Simulation summary

DFT-PBEsol gives a single Ti adatom at a densely packed step edge of Cu(100) (remark: the same calculation in r2SCAN+rVV10 missed its lab check on metal adatoms) an E_ads at the step foot (vs. free atom, negative = bound) of -4.842 eV.